Computed values

## gaseous SiH2(nBu), name: butyldihydridosilicon
CCSD(T)//ωB97X-D3(BJ) results
remark: not checked against measurements
first vertical ionization energy: 7.89 eV
adiabatic ionization energy (AIE): 6.68 eV
electron affinity (vertical): 0.63 eV
E(neutral) − E(anion) at the anion's equilibrium geometry: 1.73 eV

## gaseous Cu(OMe)2, name: dimethoxocopper
ωB97M-V//ωB97X-D3(BJ) results
remark: not checked against measurements; spin-contaminated
first vertical ionization energy: 8.97 eV

## gaseous Si(OH)(OMe)3, name: hydroxytrimethoxysilane
PBE0-D3(BJ)//ωB97X-D3(BJ) results
remark: not checked against measurements
first vertical ionization energy: 10.03 eV
adiabatic ionization energy (AIE): 9.42 eV

## gaseous CHF2CH2, name: 2,2-difluoroethyl radical
PBE0-D3(BJ)//ωB97X-D3(BJ) results
remark: not checked against measurements
first vertical ionization energy: 10.34 eV
adiabatic ionisation energy to the rearranged cation: 7.55 eV
electron affinity (vertical): 0.63 eV
electron affinity (adiabatic, anion in loosely held pieces): 1.70 eV
negative-ion vertical detachment energy (ion made up of loosely held fragments): 4.07 eV

## gaseous PtHMe3, name: hydridotrimethylplatinum
CCSD(T)//ωB97X-D3(BJ) results
remark: not checked against measurements
first vertical ionization energy: 8.41 eV
adiabatic ionization energy (AIE): 7.84 eV
electron affinity (vertical): 0.48 eV
adiabatic electron affinity (AEA): 1.54 eV
E(neutral) − E(anion) at the anion's equilibrium geometry: 2.41 eV

## gaseous GaCl3(PMe3), name: trichloro(trimethylphosphine)gallium
PBE0-D3(BJ)//ωB97X-D3(BJ) results
remark: not checked against measurements
first vertical ionization energy: 9.57 eV
adiabatic ionization energy (AIE): 8.94 eV
adiabatic electron affinity (AEA): 0.59 eV
E(neutral) − E(anion) at the anion's equilibrium geometry: 2.36 eV

## gaseous SiF2(NEt2), name: (diethylamido)difluorosilicon
ωB97M-V//ωB97X-D3(BJ) results
remark: not checked against measurements
first vertical ionization energy: 7.99 eV
adiabatic ionization energy (AIE): 6.83 eV
electron affinity (vertical): 0.94 eV
adiabatic electron affinity (AEA): 1.91 eV
E(neutral) − E(anion) at the anion's equilibrium geometry: 2.74 eV

## gaseous GeClBr, name: bromochlorogermylene
CCSD(T)//ωB97X-D3(BJ) results
first vertical ionization energy: 10.20 eV

## gaseous FeCl2(CO)4, name: tetracarbonyldichloroiron
ωB97M-V//ωB97X-D3(BJ) results
remark: not checked against measurements
first vertical ionization energy: 9.23 eV
adiabatic ionization energy (AIE): 8.96 eV
electron affinity (vertical): 1.25 eV
E(neutral) − E(anion) at the anion's equilibrium geometry: 2.94 eV

## gaseous CHBrI2, name: bromodiiodomethane
r2SCAN-D4//ωB97X-D3(BJ) results
remark: this method's mean absolute error is over its lab check's limit
first vertical ionization energy: 8.91 eV

## gaseous RhO, name: rhodium monoxide
PBE0-D3(BJ)//ωB97X-D3(BJ) results
remark: not checked against measurements
first vertical ionization energy: 8.81 eV
adiabatic ionization energy (AIE): 8.74 eV
electron affinity (vertical): 1.31 eV
adiabatic electron affinity (AEA): 1.31 eV
E(neutral) − E(anion) at the anion's equilibrium geometry: 1.31 eV

## gaseous Ga(allyl), name: (allyl)gallium
r2SCAN-D4//ωB97X-D3(BJ) results
remark: not checked against measurements
first vertical ionization energy: 7.82 eV
adiabatic ionization energy (AIE): 7.29 eV

## gaseous In(dmae), name: (2-dimethylaminoethoxo)indium
ωB97M-V//ωB97X-D3(BJ) results
remark: not checked against measurements
first vertical ionization energy: 7.82 eV
adiabatic ionization energy (AIE): 7.60 eV

## gaseous SiF3(dmp), name: (3-dimethylaminopropyl)trifluorosilane
ωB97M-V//ωB97X-D3(BJ) results
remark: not checked against measurements
first vertical ionization energy: 9.90 eV
adiabatic ionisation energy to the rearranged cation: 7.91 eV

## gaseous HfCl2(NH2), name: amidodichlorohafnium
ωB97M-V//ωB97X-D3(BJ) results
remark: not checked against measurements
first vertical ionization energy: 7.30 eV
adiabatic ionization energy (AIE): 7.09 eV
electron affinity (vertical): 0.81 eV
adiabatic electron affinity (AEA): 0.94 eV
E(neutral) − E(anion) at the anion's equilibrium geometry: 1.15 eV

## gaseous SbClBr, name: bromochloroantimony
PBE0-D3(BJ)//ωB97X-D3(BJ) results
remark: not checked against measurements
first vertical ionization energy: 8.27 eV
adiabatic ionization energy (AIE): 8.21 eV
electron affinity (vertical): 1.64 eV

## gaseous CHClBr2, name: dibromochloromethane
PBE0-D3(BJ)//ωB97X-D3(BJ) results
first vertical ionization energy: 10.25 eV

## gaseous Sr(allyl)2, name: bis(allyl)strontium
ωB97M-V//ωB97X-D3(BJ) results
remark: not checked against measurements
first vertical ionization energy: 7.11 eV
adiabatic ionization energy (AIE): 6.50 eV
adiabatic electron affinity (AEA): 0.31 eV
E(neutral) − E(anion) at the anion's equilibrium geometry: 0.52 eV

## gaseous SiH3(hmds), name: (bis(trimethylsilyl)amino)silane
PBE0-D3(BJ)//ωB97X-D3(BJ) results
remark: not checked against measurements
first vertical ionization energy: 8.50 eV
adiabatic ionization energy (AIE): 8.09 eV

## gaseous Ru(PMe3), name: (trimethylphosphine)ruthenium
PBE0-D3(BJ)//ωB97X-D3(BJ) results
remark: not checked against measurements
first vertical ionization energy: 5.63 eV
adiabatic ionization energy (AIE): 5.45 eV
electron affinity (vertical): 0.40 eV
adiabatic electron affinity (AEA): 0.50 eV
E(neutral) − E(anion) at the anion's equilibrium geometry: 0.36 eV

## gaseous ReCl, name: rhenium monochloride
CCSD(T)//ωB97X-D3(BJ) results
remark: not checked against measurements; includes a large, rough spin-orbit shift; a ground state's spin is unsure
first vertical ionization energy: 7.93 eV
adiabatic ionization energy (AIE): 7.92 eV
electron affinity (vertical): 1.42 eV
adiabatic electron affinity (AEA): 1.72 eV

## gaseous GaH, name: gallium monohydride
ωB97M-V//ωB97X-D3(BJ) results
first vertical ionization energy: 8.46 eV

## gaseous SnH2(thf), name: dihydrido(tetrahydrofuran)tin
CCSD(T)//ωB97X-D3(BJ) results
remark: not checked against measurements
first vertical ionization energy: 7.76 eV
IE_ad (cation made up of loosely associated fragments): 6.70 eV
electron affinity (adiabatic, anion in loosely held pieces): 0.74 eV
negative-ion vertical detachment energy (ion made up of loosely held fragments): 1.42 eV

## gaseous Ta(NMe2)3, name: tris(dimethylamido)tantalum
PBE0-D3(BJ)//ωB97X-D3(BJ) results
remark: not checked against measurements
first vertical ionization energy: 4.87 eV
adiabatic ionization energy (AIE): 4.81 eV

## gaseous GaCl2(StBu), name: (tert-butanethiolato)dichlorogallium
ωB97M-V//ωB97X-D3(BJ) results
remark: not checked against measurements
first vertical ionization energy: 9.51 eV
adiabatic ionization energy (AIE): 9.05 eV
adiabatic electron affinity (AEA): 1.47 eV
E(neutral) − E(anion) at the anion's equilibrium geometry: 2.69 eV

## gaseous ZnH(OMe), name: hydrido(methoxo)zinc
B2GP-PLYP-D3(BJ)//ωB97X-D3(BJ) results
remark: not checked against measurements
first vertical ionization energy: 9.82 eV
adiabatic ionization energy (AIE): 9.43 eV

## gaseous Se(CF3), name: (trifluoromethyl)selenium
PBE0-D3(BJ)//ωB97X-D3(BJ) results
remark: not checked against measurements
first vertical ionization energy: 10.14 eV
adiabatic ionization energy (AIE): 9.88 eV
electron affinity (vertical): 2.69 eV
adiabatic electron affinity (AEA): 2.85 eV
E(neutral) − E(anion) at the anion's equilibrium geometry: 3.04 eV

## gaseous InH(OH2), name: aquahydridoindium
CCSD(T)//ωB97X-D3(BJ) results
remark: not checked against measurements
first vertical ionization energy: 7.70 eV
adiabatic ionization energy (AIE): 7.25 eV
electron affinity (adiabatic, anion in loosely held pieces): 0.44 eV
negative-ion vertical detachment energy (ion made up of loosely held fragments): 0.66 eV

## gaseous SeCl(NCO), name: chloro(isocyanato)selenium
r2SCAN-D4//ωB97X-D3(BJ) results
remark: not checked against measurements
first vertical ionization energy: 8.91 eV
adiabatic ionization energy (AIE): 8.80 eV
electron affinity (vertical): 0.86 eV
adiabatic electron affinity (AEA): 2.46 eV
E(neutral) − E(anion) at the anion's equilibrium geometry: 3.51 eV

## gaseous GeMeI, name: iodo(methyl)germanium
PBE0-D3(BJ)//ωB97X-D3(BJ) results
remark: not checked against measurements
first vertical ionization energy: 8.56 eV
adiabatic ionization energy (AIE): 8.32 eV
adiabatic electron affinity (AEA): 1.31 eV

## gaseous CClBr, name: bromochloromethylene
ωB97M-V//ωB97X-D3(BJ) results
first vertical ionization energy: 9.77 eV
adiabatic ionization energy (AIE): 8.97 eV

## gaseous Hf(SH)4, name: tetrakis(sulfanyl)hafnium
B2GP-PLYP-D3(BJ)//ωB97X-D3(BJ) results
remark: not checked against measurements
first vertical ionization energy: 9.77 eV
adiabatic ionization energy (AIE): 9.13 eV
electron affinity (vertical): 0.53 eV
adiabatic electron affinity (AEA): 1.11 eV
E(neutral) − E(anion) at the anion's equilibrium geometry: 1.51 eV